Formula	Symmetry	System	Method	Remark	Average ε∞	Long-wavelength refractive index n∞ averaged over polarisation directions	measured
ZnSe (zinc(II) selenide)	P3m1, no. 156	+1% biaxial strain in the (0001) plane	DFT (PBEsol)	doubtful	7.376	2.716	unstrained ZnSe (phase not stated): electronic permittivity = 5.9 (optical dielectric constant); unstrained ZnSe (zincblende, F-43m): refractive index = 2.66 (wavelength within 546-633 nm)